hexagonal gallium nitride(10-10) surface, slab thickness = 5.5 Å by MACE-MPA-0 (machine-learned potential) → surface formation energy 1.38 J/m2
CdInAlO4(11-20) surface (R3m, No. 160), slab thickness = 5.0 Å by MACE-MPA-0 (machine-learned potential) → surface formation energy 0.91 J/m2
fcc copper(111) surface, slab thickness = 6.2 Å by PBEsol → surface formation energy 1.64 J/m2; vs lab value: Cu (Fm-3m): mean surface energy 1.75 J/m² (in ultra high vacuum or helium)
B2 potassium iodide(110) surface, slab thickness = 6.1 Å by r²SCAN+D4 (remark: doubtful: it includes the strain energy of another functional's geometry) → surface formation energy 0.18 J/m2; vs lab value: KI (Fm-3m): surface energy 0.139 J/m² ((001) face, extrapolated to 0 K, cleavage or contact angle)
LaMn2Si2(101) surface (I4/mmm, No. 139), slab thickness = 7.5 Å by SevenNet-0 (machine-learned potential) → surface formation energy 1.26 J/m2
Mo2AsP (Pmn21), (100) surface, 6.5 Å film by r²SCAN (remark: doubtful: it includes the strain energy of another functional's geometry) → surface formation energy 1.86 J/m2
Sc2Pt(001) surface (Pnma, No. 62), slab thickness = 8.3 Å by PBEsol (remark: doubtful: it includes the strain energy of another functional's geometry) → surface formation energy 1.54 J/m2
PbSnSb2(11-20) surface (P-6m2, No. 187), slab thickness = 5.1 Å by LDA → surface formation energy 0.39 J/m2